Computed values

Compound; Space group; Case; Method; Computed band gap [eV]
tetragonal Ga₅AlAs₆; P-4m2; at 6 GPa; AM05; 1.23